First-principles data

When the etch step (*CH2)Si(CH3)3 + H2O(g) → *CH3 + Si(CH3)3(OH)(g) (H2O breaking the last Si-C back bond) on α-cristobalite SiO2(101) with 4.9 single silanols per nm² (1.63 nm² cell) is calculated with rev-vdW-DF2//r2SCAN+rVV10 (remark: r2SCAN+rVV10 missed its lab check on barriers), the reaction barrier measured from the adsorbed initial state is 1.94 eV, the TS energy relative to isolated reactants is 1.34 eV and the reverse activation energy relative to the adsorbed products is 2.66 eV.